First-principles data

| formula | case | theory | remark | quadrupole interaction constant C_Q of the ⁷¹Ga nucleus [MHz] |
|---|---|---|---|---|
| amorphous InGaZnO4 (cooled at 3 K/ps) | Ga atom (bonded to 4 O; 3.83 Å from the defect) at an O vacancy (charge +2; the missing O was bonded to 1 In and 2 Ga; nearest metals Ga at 2.2 Å, In at 2.5 Å, Ga at 2.7 Å, Ga at 3.2 Å and In at 3.7 Å) | HSE06 on r²SCAN geometries | such values missed their lab check; a learned potential made the glass; includes a lasting rearrangement of the glass | -24.6 |